formula & symmetry & system & theory & result \\
\hline
YGaAl4N6 & Cm & Pb_Al (site 2 of 4), 1 in 8 & DFT-LDA & calculated widest gap near the Fermi level 1.199 eV; calculated gap between filled and empty levels 0.000 eV \\
Ga4Al2As5P & P1 & - & MS2 & hole mass (harmonic mean over directions) 0.239 m_e \\